| Compound | Case | Functional | Remark | Quadrupole coupling C_Q of ¹⁷O [MHz] |
|---|---|---|---|---|
| amorphous InGaZnO4 of low density (5.24 g/cm³) | O atom (bonded to 2 In and 2 Zn at 1.94 to 2.17 Å), defect-free, quenched sample 3 | HSE06 on r2SCAN geometries | such values missed their lab check; a learned potential made the glass | 1.94 |